Computed values

With LDA, we obtain for a neutral V_Sc center in ScCaS2 (R-3m, no. 166) (28-site supercell, all Δμ = 0 relative to the elemental phases) (remark: doubtful: it includes the strain energy of another functional's geometry) a defect formation enthalpy ΔH_f of 2.38 eV.
With MS-B86bl, we obtain for a neutral V_Zr center (14-fold site) in In2MnZr6 (P-62m, no. 189) (27-site supercell, all Δμ = 0 relative to the elemental phases) (remark: doubtful: it includes the strain energy of another functional's geometry) a defect formation enthalpy ΔH_f of 2.96 eV.
With rev-vdW-DF2, we obtain for a neutral V_Pd center (site 1 of 3) in Ni2PdSe2 (C2/m, no. 12) (40-site supercell, all Δμ = 0 relative to the elemental phases) (remark: doubtful: it includes the strain energy of another functional's geometry) a defect formation enthalpy ΔH_f of 0.77 eV.
Calculations on a neutral V_Y center (site 4 of 4) in Y8C4Bi (C2/m, no. 12) (26-site supercell, all Δμ = 0 relative to the elemental phases) with r2SCAN+SOC (remark: doubtful: it includes the strain energy of another functional's geometry) yield a defect formation enthalpy ΔH_f of 2.90 eV.
With r²SCAN, we obtain for a neutral Va_Nb center in VNb2Ta3C6 (C2/m, no. 12) (36-site supercell, all Δμ = 0 relative to the elemental phases) a defect formation enthalpy ΔH_f of 4.01 eV.
Calculations on a neutral V_S center (3-fold site) in AuNi4S8 (F-43m, no. 216) (26-site supercell, all Δμ = 0 relative to the elemental phases) with r²SCAN yield a defect formation enthalpy ΔH_f of 0.74 eV.
Calculations on a neutral O_i center in Hf5S2Se6Te2 (P3m1, no. 156) (45-site supercell, all Δμ = 0 relative to the elemental phases) with SevenNet-0 (machine-learned potential) (remark: doubtful: it includes the strain energy of another functional's geometry) yield a defect formation enthalpy ΔH_f of -2.87 eV.
Calculations on a neutral V_Ti center in Ti3Sc (P63/mmc, no. 194) (24-site supercell, μ_Ti at the Ti-rich limit) with vdW-DF3-opt1 (remark: doubtful: it includes the strain energy of another functional's geometry) yield a defect formation enthalpy ΔH_f of 2.09 eV.
Calculations on a neutral Sn vacancy in MgSnC2O6 (R-3) (40-atom cell, from the pure elements) with r²SCAN yield a defect formation enthalpy ΔH_f of 2.07 eV.
Calculations on a neutral V_Ca center (13-fold site) in Mg4Ca3Ge4 (C2/m, no. 12) (33-site supercell, all Δμ = 0 relative to the elemental phases) with LDA (remark: doubtful: it includes the strain energy of another functional's geometry) yield a defect formation enthalpy ΔH_f of 2.26 eV.
Calculations on a neutral Al_V center (site 1 of 2) in AlV4MgC2 (P-6m2, no. 187) (32-site supercell, all Δμ = 0 relative to the elemental phases) with PBEsol yield a defect formation enthalpy ΔH_f of 1.59 eV.
With rSCAN, we obtain for a neutral Li_i center in RuTiSi (Pnma, no. 62) (24-site supercell, all Δμ = 0 relative to the elemental phases) (remark: doubtful: it includes the strain energy of another functional's geometry) a defect formation enthalpy ΔH_f of 2.28 eV.
With PBEsol, we obtain for a neutral V_Se center (next to 3 Cd and 1 Mg) in Cd4Mg3S4Se3 (P1, no. 1) (28-site supercell, all Δμ = 0 relative to the elemental phases) a defect formation enthalpy ΔH_f of 2.84 eV.
With rVV10, we obtain for a neutral V_Mo center (site 4 of 4) in Mo4SeTe7 (Cm, no. 8) (24-site supercell, all Δμ = 0 relative to the elemental phases) a defect formation enthalpy ΔH_f of 2.79 eV.
With PBEsol, we obtain for a neutral V_Zr center in PtZr2Ge2 (P4/mbm, no. 127) (30-site supercell, all Δμ = 0 relative to the elemental phases) a defect formation enthalpy ΔH_f of 2.12 eV.
With PET-OMat-S (machine-learned potential), we obtain for a neutral Mn_Al center in Al2Mn2V3 (R-3m, no. 166) (28-site supercell, all Δμ = 0 relative to the elemental phases) a defect formation enthalpy ΔH_f of 0.54 eV.